| compound | space group | system | method | remark | ⁶⁹Ga isotropic hyperfine coupling [MHz] | ⁶⁹Ga anisotropic hyperfine parameter b (A∥ = a + 2b) [MHz] |
|---|---|---|---|---|---|---|
| monoclinic gallium(III) oxide | - | fluorine-magnesium pair (F_O–Mg_Ga), charge +1, spin 1/2, on the O site with 3 Ga at a mean 1.91 Å and the Ga site with 6 O at a mean 2.00 Å, about C1 symmetry, nucleus: Ga with 6 O at 1.93 to 2.11 Å, 2.11 Å from the atom with the most spin | PBEsol on HSE06 geometries | the isotropic part lacks core polarization | -39.8 | -0.45 |
| wurtzite GaN | P63mc | Ca on Ga's site, charge 0, spin 1/2, about Cs symmetry, nucleus: Ga with 4 N at 1.92 to 1.98 Å, 1.98 Å from the atom with the most spin | HSE06 hybrid DFT | the isotropic part lacks core polarization | -83.4 | -2.03 |
| GaAs (gallium(III) arsenide) | - | magnesium-vacancy pair (Mg_Ga–V_As), charge +1, spin 1/2, about C3v symmetry, nucleus: Ga with 4 As at 2.45 to 2.46 Å, 7.8 Å from the atom with the most spin, mean of 6 alike | r2SCAN on HSE06 geometries | this charge is never the stable one; not fully relaxed; rough, as it's sensitive to the k-mesh; the isotropic part lacks core polarization; in a test radical the isotropic part was over 25% off the all-electron value | 13.1 | 0.47 |